Computed values

Crystal & Space group & Case & Theory & Result \\
\hline
Ni3In & P63/mmc & (0001) surface, 4.2 Å film & r2SCAN+SOC & average DOS within approximately ±0.2 eV of the Fermi level 0.834 states/eV per atom; highest spin moment of any atom 0.531 μ_B; largest orbital moment magnitude on any atom 0.030 μ_B \\
Cu2VS4 & P-42m & sheet, 2 layers & MGGAC & average DOS within approximately ±0.2 eV of the Fermi level 0.845 states/eV per atom \\